Calculated properties

With PBEsol on r2SCAN geometries, we obtain for Al on Ti's site (in the electrode's outer plane; nearest its centre are Al at 0.0 Å, O at 1.8 Å and N at 2.0 Å) in a stack of m-HfO$_{2}$(010) with TiN(001) top and bottom electrodes and 3.7 additional O atoms per nm² (remark: atoms' shifts narrowly missed their lab check; one small model of the interface) an initial-state Ti 2p binding-energy shift caused by the defect (one atom 3.0 Å from the defect's centre) of 0.02 eV, an initial-state Ti 2p binding-energy shift caused by the defect (mean over 3 atoms 3.1 Å from the defect's centre, the lower in value of 2 sorts there) of 0.02 eV, an initial-state Ti 2p binding-energy shift caused by the defect (one atom 3.1 Å from the defect's centre, the higher in value of 2 sorts there) of 0.06 eV, an initial-state Ti 2p binding-energy shift caused by the defect (one atom 3.2 Å from the defect's centre) of 0.04 eV, an initial-state Hf 4f binding-energy shift caused by the defect (one atom 3.2 Å from the defect's centre) of -0.03 eV and an initial-state O 1s binding-energy shift caused by the defect (one atom 3.5 Å from the defect's centre) of -0.01 eV.